DFT results

Mo2AlN in P6_3/mmc
functional: mBEEF
density of states within about 0.2 eV of the Fermi level: 0.655 states/eV per atom

NbAu6Zn in P4/mmm
functional: HSE06
density of states within about 0.2 eV of the Fermi level: 0.318 states/eV per atom
elastic constant C11: 134.6 GPa
elastic constant C12: 140.9 GPa
elastic constant C13: 124.3 GPa
elastic constant C33: 249.8 GPa
elastic constant C44: 43.52 GPa

CZGS in Ama2, biaxially strained by +0.75% in the (100) plane
functional: r2SCAN
longest distance from S to its first shell of neighbours: 2.503 Å
strain normal to the (100) plane: -0.785 %

CaIrAl4Si2 in P4/mmm
functional: HSE06
density of states within about 0.2 eV of the Fermi level: 0.139 states/eV per atom